HSE run on monoclinic MoY₃N₅ [P2₁/m, monoclinic] finished: magnetic moment = 0.00 μ_B/atom
HSE run on chalcopyrite beryllium silicon nitride [I-42d, tetragonal] finished: calculated energy band gap = 4.87 eV
r²SCAN run on cubic AlAuPdHf [F-43m, cubic], without spin polarization finished: density ρ = 12.43 g/cc, atomisation energy per atom = 5.05 eV per atom, DOS at EF = 0.405 per eV per atom
r2SCAN+rVV10 run on TiAuP [C2/m] finished: V/N = 16.3 Å³/atom
r²SCAN run on monoclinic PmS₂ [P2₁/c, monoclinic] (remark: 4f moments left out) finished: magnetic moment = 0.00 μ_B/atom
HSE run on monoclinic Fe₂P₂O₇Cl₂ [C2, monoclinic] finished: maximum local magnetic moment = 3.89 μB, saturation magnetization = 0.00 T, energy of the lowest non-ferromagnetic order relative to the ferromagnetic state = -10 meV per magnetic atom
r2SCANh run on Ba2Sm2ZnMn2FeO10 [P-4m2] (remark: 4f moments left out) finished: maximum local magnetic moment = 3.85 μB, saturation magnetization = 0.00 T
r2SCAN+rVV10 run on trigonal Sb₄As₂Te₃ [P3m1, trigonal] finished: E_form = -0.02 eV per atom
r²SCAN run on rhombohedral Cu₂Eu₃Se₄ [R-3m, rhombohedral] finished: density ρ = 6.87 g/cc, E_compound − E_competing phases = 72 meV per atom, atomisation energy per atom = 4.28 eV per atom, DOS at EF = 0.17 per eV per atom
r2SCAN+U run on Fe2WO6 [Cmc21] finished: magnetic moment = 0.00 μ_B/atom
r²SCAN run on FeIn2Si [Cm] finished: maximum local magnetic moment = 2.38 μB, saturation magnetization = 0.00 T, magnitude of the spin polarization at the Fermi level = 0.00 %, energy of the lowest non-ferromagnetic order relative to the ferromagnetic state = -57 meV per magnetic atom
GGA-PBEsol run on hexagonal Mo₃VMgN₆(11-24) surface [P6₃22, hexagonal] finished: work function Φ = 3.99 eV
r²SCAN run on CoNi2Ge2 [P212121] finished: density ρ = 8.59 g/cc, E_compound − E_competing phases = 28 meV per atom, atomisation energy per atom = 4.54 eV per atom, DOS at EF = 0.47 per eV per atom
r2SCAN+rVV10 run on monoclinic GaAgTeS(110) surface [Cc, monoclinic] finished: surface formation energy = 0.46 J/m²
r²SCAN run on BaGdYSiTe2 [P3m1] (remark: the magnetic order is undecided) finished: maximum local magnetic moment = 7.06 μB, saturation magnetization = 0.00 T, energy of the lowest non-ferromagnetic order relative to the ferromagnetic state = -3 meV per magnetic atom
r²SCAN run on TaF [P-1] finished: density ρ = 10.66 g/cc, E_compound − E_competing phases = 103 meV per atom, atomisation energy per atom = 6.41 eV per atom, DOS at EF = 0.45 per eV per atom
r²SCAN run on hexagonal Pt₃NiCoMo₂ [P6₃/mmc, hexagonal] finished: V/N = 14.6 Å³/atom
r2SCAN+rVV10 run on rhombohedral InSbTe₃ [R3m, rhombohedral] finished: E_form = -0.26 eV per atom
r2SCAN+rVV10 run on Ba5Ti4Ge(BO3)10 [R-3c] finished: shear modulus μ = 42 GPa, elastic modulus = 111 GPa
r2SCAN+rVV10 run on monoclinic BiSbF [C2/m, monoclinic] finished: density ρ = 7.94 g/cc, E_compound − E_competing phases = 43 meV per atom, atomisation energy per atom = 3.23 eV per atom, DOS at EF = 0.11 per eV per atom
r2SCAN+rVV10 run on Fe4CoNiPd2Al8 [I4/mmm] finished: shear modulus μ = 94 GPa, elastic modulus = 234 GPa
r²SCAN run on orthorhombic IrSr₂O₅(001) surface [Pnma, orthorhombic] finished: surface formation energy = 0.68 J/m²
HSE run on tetragonal Mn₂CoZnMgLiO₈ [P4₃, tetragonal] finished: calculated energy band gap = 3.38 eV
HSE run on Ba4Mo2TcO12 [R-3m] finished: E_form = -2.47 eV per atom